Computed values

Within RPBE//rev-vdW-DF2, the reaction AlH3(N(CH3)3)* → AlH2(N(CH3)3)* + H* on Al-terminated θ-CuAl2(001) precovered with 1.1 acac per nm² (1.83 nm² cell, acac: acetylacetonate) (remark: the clean surface's cell may differ in width) is found to have a change in apparent activation energy relative to the clean surface, both measured from the gas phase of 0.20 eV.
the surface reaction IrF_ad → Ir_ad + F_ad on Si/Ir(111) (Si precoverage 16.5 atoms nm⁻²) (periodic surface cell of 1.03 square nanometres) was studied in rev-vdW-DF2 (remark: this method missed its lab check on clean surfaces' barriers; the layer has a lower arrangement that the search missed; the barrier may be far too high, as the path may not begin at the reactant's lowest pose; the surface itself rearranges; counts from the reactant's rearranged layer; the top may be too high, as its layer is in a higher form than the reactant's; the layer is metastable), where its change in apparent activation energy relative to the clean surface, both measured from the gas phase equals -2.55 eV.
Within rev-vdW-DF2, the loss of one O atom from adsorbed RuO2 to the Ru(0001) surface, leaving RuO* and O*, at a carbon precoverage of 3.9 atoms per nm² (periodic surface cell of 1.02 square nanometres) (remark: this method missed its lab check on clean surfaces' barriers; the search may have missed a lower arrangement of the layer; the clean surface was searched harder than the layer) is found to have a change in apparent activation energy relative to the clean surface, both measured from the gas phase of 0.52 eV.
Within rev-vdW-DF2, the reaction BH3* → BH2* + H* on Rh(111) precovered with 1.3 acac per nm² (1.57 nm² cell, acac: acetylacetonate) (remark: this method missed its lab check on clean surfaces' barriers; the clean surface's cell may differ in width) is found to have a change in apparent activation energy relative to the clean surface, both measured from the gas phase of 0.01 eV.
Within r2SCAN+rVV10//rev-vdW-DF2, the reaction CO* → C* + O* on Mo(110) precovered with 8.9 C per nm² (1.12 nm² cell) (remark: the same calculation in rev-vdW-DF2 missed its lab check on clean surfaces' barriers; the layer has a lower arrangement that the search missed; the surface itself rearranges; the layer rearranges into a higher form than its reference, and a lower one may exist; may include a further rebuilding of the surface) is found to have a change in apparent activation energy relative to the clean surface, both measured from the gas phase of -0.39 eV.
the reaction OH* → H* + O* on Si-terminated tetragonal MoSi2(112) precovered with 14.5 O per nm² (1.24 nm² cell) was studied in r2SCAN+rVV10//rev-vdW-DF2 (remark: the same calculation in rev-vdW-DF2 missed its lab check on clean surfaces' barriers; the layer has a lower arrangement that the search missed; the surface itself rearranges; counts from the reactant's rearranged layer; the top may be too high, as its layer is in a higher form than the reactant's; may include a further rebuilding of the surface), where its change in apparent activation energy relative to the clean surface, both measured from the gas phase equals -0.18 eV.
Within RPBE//rev-vdW-DF2, the reaction CpH* → (Cp)* + H* on Al/Ni-terminated NiAl(110) precovered with 6.4 Al(CH3) per nm² (periodic surface cell of 0.94 square nanometres) (remark: the layer rearranges into a higher form than its reference, and a lower one may exist; it binds differently on the clean surface) is found to have a change in apparent activation energy relative to the clean surface, both measured from the gas phase of 3.22 eV.
Within optB88-vdW//rev-vdW-DF2, the reaction Ru(acac)2(CO)2* → Ru(CH3C(O)CC(CH3)O)(acac)(CO)2* + H* on Al-terminated RuAl(100) precovered with 1.9 acac per nm² (1.61 nm² cell, acac: acetylacetonate) (remark: the same calculation in rev-vdW-DF2 missed its lab check on clean surfaces' barriers; the barrier may be too high, as the path starts above the reactants' lowest state; the clean surface was searched harder than the layer) is found to have a change in apparent activation energy relative to the clean surface, both measured from the gas phase of 0.65 eV.